According to DFT (r2SCAN), fluorine trapped by the tantalum vacancy in tetragonal Ta4N5 (I4/m) (F with 2 Ta and 3 N neighbors) has a lowest of the three local vibrational mode energies of F (host atoms fixed) of 34 meV, a second-lowest of the three local vibrational mode energies of F (host atoms fixed) of 59 meV and a ħω_max of the three F modes (fixed host) of 65 meV.